Crystal & Symmetry & System & observed & Functional & Remark & Result \\
\hline
CrRhSnO6 & P42nm & - & - & r2SCAN & - & net magnetic moment μ 0.11 μ_B/atom \\
wolframite-type NbScO4 & P2/c & N_O, at (x, y, z) = (0.28, 0.39, 0.06), Wyckoff 4g & - & HSE06 & further charges may be stable & (3+/1+) CTL above the VBM 2.00 eV; (3+/1+) CTL below the CBM 3.21 eV; (1+/0) CTL above the VBM 2.04 eV; (1+/0) CTL below the CBM 3.17 eV; (0/1-) CTL above the VBM 2.06 eV; (0/1-) CTL below the CBM 3.14 eV \\
Hf0.875Zr0.125SiO4 & I41/amd & configurationally random alloy & - & HSE06 & - & computed band-gap energy 6.78 eV \\
Ca2LaNbO6 & R3 & Ca on La's site & - & r2SCAN with HSE06 band edges & - & emission linewidth at room temperature for electron capture by the 0 charge state 0.67 eV \\
monoclinic InCdAgSe3 & Cm & (010)-oriented surface, top layer InCdAgSe3, then InCdAgSe3 & - & r2SCAN+rVV10 & - & mean in-plane tensile surface stress 0.5 N/m \\
B2 AlSc & Pm-3m & (100)-oriented surface, top layer Sc, then Al & - & r2SCAN & - & E_vac − EF 3.38 eV \\
SrCaSe2 & P4/nmm & Tm on Ca's site & - & r2SCAN+rVV10 with HSE06 band edges & further charges may be stable; 4f levels left out & (1+/0) CTL above the VBM 2.95 eV; (1+/0) CTL below the CBM 0.04 eV \\
Ca2ZrO4 & Pbam & O vacancy, site 4g at 0.23 0.04 0 & - & DD-RSH-CAM & further charges may be stable & (2+/1+) CTL above the VBM 4.21 eV; (2+/1+) CTL below the CBM 2.74 eV; (1+/0) CTL above the VBM 5.13 eV; (1+/0) CTL below the CBM 1.82 eV \\
Ti3C2O & C2/m & - & - & r2SCAN & - & Ti–C nearest-neighbor distance 2.09 Å; Ti–O nearest-neighbor distance 2.19 Å \\
monoclinic Zn2HgSe3 & Cc & V_Hg, at the defect's most favorable μ limit & - & r2SCAN+rVV10 with HSE06 band edges & - & defect formation energy ΔHD,q (q = +2, EF = EV) 1.70 eV; defect formation energy ΔHD,q (q = +1, EF = EV) 2.74 eV; defect formation energy ΔHD,q (q = 0, EF = EV) 2.05 eV; defect formation energy ΔHD,q (q = -2, EF = EV) 2.76 eV \\
Ni6ZnAl8 & R-3 & (10-11) surface, ending in half a plane of Zn over Ni & - & r2SCAN & - & E_vac − EF 4.24 eV \\
orthorhombic WTi & Pmmn & (011)-oriented surface, top layer WTi, then WTi & - & r2SCAN & - & mean in-plane tensile surface stress 2.6 N/m \\
V0.75Cr0.25O2 & Pmma & configurationally random alloy & - & r2SCAN+U & - & heat of mixing -28.4 meV/atom; interaction parameter Ω -0.454 eV per shared site; spin magnetisation per atom 0.42 μ_B/atom; density 4.64 g cm⁻³; deviation from Vegard's law, (V − V_Vegard)/V_Vegard 1.5 % \\
cubic MgO & Fm-3m & N_O-Al_Mg & - & r2SCAN & - & lowest obtained energy ΔE_min at 3.64 Å defect spacing and charge 0, measured from the closest-pair configuration 0.54 eV; lowest obtained energy ΔE_min at 4.7 Å defect spacing and charge 0, measured from the closest-pair configuration 0.50 eV \\
Bi2S6O21 & P-1 & interstitial Cu & - & r2SCAN+rVV10 with HSE06 band edges & further charges may be stable & (3+/2+) CTL above the VBM 0.08 eV; (3+/2+) CTL below the CBM 5.94 eV; (2+/1+) CTL above the VBM 2.53 eV; (2+/1+) CTL below the CBM 3.49 eV; (1+/1-) CTL above the VBM 3.50 eV; (1+/1-) CTL below the CBM 2.52 eV \\
Cs2Ni3S4 & P63/mmc & F on S's site, site 4f at 1/3 2/3 0.65, in the growth that favours it most & - & r2SCAN+rVV10 with HSE06 band edges & - & E_form (EF at midgap) 1.75 eV \\
SrV4O8 & C2/m & - & - & r2SCAN+U & - & volume per atom 13.6 Å3/atom \\
monoclinic SrZn2As2O8 & P21/c & Al_Zn, Wyckoff position 4e (0.08, 0.69, 0.05), at the chemical potential limit most favorable to the defect & - & r2SCAN with HSE06 band edges & - & defect formation energy ΔHD,q (q = +1, EF = EV) -2.78 eV; defect formation energy ΔHD,q (q = -1, EF = EV) 5.54 eV \\
triclinic SnP2O3Cl8 & P-1 & (100)-oriented surface, top layer Cl, then Cl and Cl, from the bulk band edges & - & r2SCAN+rVV10 & - & conduction band minimum below the vacuum level 3.49 eV \\
tetragonal Cu3Sr2O4Cl2 & I4/mmm & (112)-oriented surface, top layer Cu2O2, then Sr, from the bulk band edges & - & r2SCAN & - & conduction band minimum below the vacuum level 4.25 eV \\
AgInGeTe4 & I-4 & In vacancy & - & r2SCAN+rVV10 with HSE06 band edges & further charges may be stable & no. of unpaired e⁻ (charge -1) 0.00; no. of unpaired e⁻ (charge -2) 1; no. of unpaired e⁻ (charge -3) 0.00 \\
tetragonal ordered Mg0.5Cd0.5Te & P-4m2 & Te_i & - & r2SCAN+rVV10 with HSE06 band edges & - & emission linewidth at room temperature for electron capture by the +1 charge state 0.28 eV \\
monoclinic Ga2O3 & - & Zr_Ga-Hf_Ga & - & HSE06 & - & association energy for Fermi level at the host's own trapped hole's level (positive if bound) -0.28 eV; association energy for EF = Ev + Eg/2 (positive if bound) -0.28 eV; association energy for n-type limit, EF = Ec (positive if bound) -0.28 eV; association energy for neutral pair from neutral constituents (positive if bound) -0.28 eV \\
tetragonal ordered CdSn0.5Si0.5P2 & I-4 & O_P & - & r2SCAN with HSE06 band edges & further charges may be stable & (1+/1-) CTL above the VBM 0.96 eV; (1+/1-) CTL below the CBM 0.99 eV \\
zircon-type HfSiO4 & - & V_O-Si_Hf & - & HSE06 & the host may rearrange around Si_Hf(+2) & association energy for p-type limit, EF = Ev (positive if bound) 0.31 eV \\
tetragonal TiCa2O4 & I4/mmm & (103)-oriented surface, top layer half a layer of O, then Ca & - & r2SCAN & - & computed Eg,surf 1.73 eV \\
hexagonal Zn5Y & P6/mmm & (10-10)-oriented surface, top layer Zn, then 2 Zn & - & r2SCAN & - & E_vac − EF 4.28 eV \\
triclinic Y2MoO12Se3 & P-1 & Zr_Y, Wyckoff 2i, at 0.2 0.18 0.17 in direct coordinates & - & r2SCAN with HSE06 band edges & further charges may be stable & no. of unpaired e⁻ (charge +1) 0.00; no. of unpaired e⁻ (charge 0) 1 \\
bixbyite Sc2O3 & - & B_i migration, q = +3 & - & RPA+ on r2SCAN's orbitals & this method missed its lab check & migration energy barrier for 3D percolation 2.27 eV \\
wurtzite GaAs & P63mc & Si on Ga's site & GaAs (F-43m): defect level below the conduction band = 0.006 eV (for Si, simple donor), defect level below the conduction band = 0.00581 eV (for Si, donor, Ga site) & HSE06 & - & (1+/0) CTL above the VBM 1.34 eV; (1+/0) CTL below the CBM 0.00 eV \\
rhombohedral In4Ba3O9 & R32 & (01-12)-oriented surface, top layer half a layer of BaO, then O, from the bulk band edges & - & HSE06 & - & conduction band minimum below the vacuum level 1.95 eV \\
orthorhombic Cr3C2 & Cmcm & (001)-oriented surface, top layer half a layer of CrC, then Cr & - & r2SCAN & - & mean in-plane tensile surface stress 0.4 N/m \\